With one-shot HSE06 on r2SCAN+rVV10 orbitals and geometries, we obtain for a vacuum-separated HfO2 (211) slab containing 5 cation planes and constructed from the antipolar orthorhombic structure (space group Pbca) (4 adsorbed H2O per face per 89 Å² surface unit cell, indices based on a 10.0 × 5.2 × 5.0 Å unit cell) (remark: not checked against measurements) a relative energy (references: bulk monoclinic P21/c and free H2O, 0 K) of 161.3 meV per cation and an energy of the parent bulk crystal relative to the bulk monoclinic (P21/c) phase of 56.9 meV per cation.